DFT results

strontium aluminum germanide (SrAl₂Ge₂) (P3̄m1, trigonal), free carriers (electrons) by HSE06+SOC -> thermopower S with 1e+18 carriers/cm³ at 600 K -83 μV K⁻¹, thermopower S with 1e+19 carriers/cm³ at 600 K -92 μV K⁻¹, thermopower S with 1e+20 carriers/cm³ at 600 K -128 μV K⁻¹, thermopower S with 1e+21 carriers/cm³ at 600 K -57 μV K⁻¹
orthorhombic tungsten hemicarbide by r²SCAN -> average frequency weighted by the W partial VDOS 145 cm⁻¹, average frequency weighted by the C partial VDOS 661 cm⁻¹
silver cadmium gallium sulfide (AgCd₂GaS₄) (I4̄2m, tetragonal) by r²SCAN (remark: signs depend on the cell's orientation) -> electronic contribution to the electro-optic coefficient r41 1.55 pm/V, electronic contribution to the electro-optic coefficient r63 1.51 pm/V
Sr₃Ga₃Ge₂SbO₁₄ (P321, trigonal) by r²SCAN -> rms displacement of Sb along c at 298 K 0.058 Å, r.m.s. amplitude of thermal vibration of Sb transverse to the c-axis at T = 298 K 0.071 Å, rms displacement of O along c at 298 K 0.090 Å, r.m.s. amplitude of thermal vibration of O transverse to the c-axis at T = 298 K 0.103 Å
L21 Cu₂ZrIn by r²SCAN -> high-frequency edge of the phonon DOS 218 cm⁻¹, average phonon frequency ⟨ω⟩ 138 cm⁻¹, first-moment Debye temperature 264 K, width of the largest phonon bandgap 0 cm⁻¹, E_ZPE 25.6 meV per atom, constant-volume specific heat capacity at 298 K 0.288 J/(g K)
La3Mg2Sb3O14 (R-3m), electrons by r²SCAN+SOC -> thermopower S with 1e+18 carriers/cm³ at 300 K -384 μV K⁻¹, thermopower S with 1e+19 carriers/cm³ at 300 K -196 μV K⁻¹, thermopower S with 1e+20 carriers/cm³ at 300 K -60 μV K⁻¹
LaPtSbO₆ (P312, trigonal) by r²SCAN -> ordinary refractive index 2.196, refractive index for light polarized along the c axis 1.984
NaO3 (Imm2) by r²SCAN and HSE06 -> maximum thickness-shear-mode (TSM) coupling coefficient k² 21.0 %, largest effective transverse piezoelectric coefficient of a clamped film 0.50 C m⁻², highest figure of merit for piezoelectric energy harvesting 6.6 GPa
strontium zinc niobate (Sr₃ZnNb₂O₉) (P3̄m1, trigonal) by r²SCAN -> average electronic contribution to the dielectric constant 4.47
BaGe₂F₆ (C2/c, monoclinic), valence-band holes by HSE06+SOC -> maximum power factor per unit relaxation time (PF/τ) at 300 K 6.5 ×10¹⁰ W/(m K² s), maximum power factor per unit relaxation time (PF/τ) at 600 K 11 ×10¹⁰ W/(m K² s), maximum power factor per unit relaxation time (PF/τ) at 900 K 13 ×10¹⁰ W/(m K² s)
Dy₃CuSiS₇ (P6₃, hexagonal), T = 600 K by r²SCAN -> third- to second-order force ratio F_3/F_2 in percent at classical thermal displacements 23, percent 4-phonon contribution to τ⁻¹ of heat-carrying phonons 12, coherence contribution to lattice thermal conductivity in percent 22
Na₂Mg(SeO₄)₂·2H₂O (P1̄, triclinic), free carriers (electrons) by r²SCAN+SOC -> maximum power factor per unit relaxation time (PF/τ) at 300 K 3.0 ×10¹⁰ W/(m K² s), maximum power factor per unit relaxation time (PF/τ) at 600 K 8.3 ×10¹⁰ W/(m K² s), maximum power factor per unit relaxation time (PF/τ) at 900 K 15 ×10¹⁰ W/(m K² s)
BaYAgSeS₂ (Cmcm, orthorhombic) by HSE -> clamped-ion dielectric permittivity ε(∞) 5.77, index of refraction (n) 2.40, refractive index anisotropy (Δn) 0.132, below-gap reflectance 0.170, clamped-ion polarisability 22.2 Å³ per formula unit
Ga₂GeO₅ (Cmcm, orthorhombic), free carriers (electrons) by r²SCAN+SOC -> thermopower S with 1e+18 carriers/cm³ at 600 K -420 μV K⁻¹, thermopower S with 1e+19 carriers/cm³ at 600 K -229 μV K⁻¹, thermopower S with 1e+20 carriers/cm³ at 600 K -79 μV K⁻¹
AgInSeS (Cc, monoclinic) by r²SCAN+SOC (remark: The undoped crystal's own electrons and holes change the coefficient by 10 μV/K or more up to 10¹⁹ per cm³ at 900 K, and the second set's often at heavier doping and lower temperature too. Those values, of which some even have their sign reversed, hang on the gap, and on giving electrons and holes the same relaxation time. r2SCAN usually makes a gap too narrow. HSE06 gives these bands a gap of 1.22 eV) -> undoped Seebeck coefficient at 600 K -408 μV K⁻¹, undoped Seebeck coefficient at 900 K -280 μV K⁻¹
Sr5Sb3 (P63/mcm) by r²SCAN+rVV10 -> average frequency weighted by the Sr partial VDOS 98 cm⁻¹, average frequency weighted by the Sb partial VDOS 94 cm⁻¹